Simulation summary

Compound	Theory	Remark	Seebeck tensor component Saa at 300 K without doping [μV K⁻¹]	Seebeck tensor component Saa at 600 K without doping [μV K⁻¹]	Seebeck tensor component Saa at 900 K without doping [μV K⁻¹]	Intrinsic Scc(300 K) [μV K⁻¹]	Intrinsic Scc(600 K) [μV K⁻¹]	Intrinsic Scc(900 K) [μV K⁻¹]
stannite Cu2CdSnTe4	r²SCAN + spin-orbit coupling	The undoped crystal's own electrons and holes change the coefficient by 10 μV/K or more up to 10¹⁹ per cm³ at 300 K, up to 10²⁰ at 600 K and up to 10²⁰ at 900 K, and the second set's often at heavier doping and lower temperature too. Those values, of which some even have their sign reversed, hang on the gap, and on giving electrons and holes the same relaxation time. r2SCAN usually makes a gap too narrow. HSE06 gives these bands a gap of 0.51 eV	-95	-72	-56	-62	-36	-11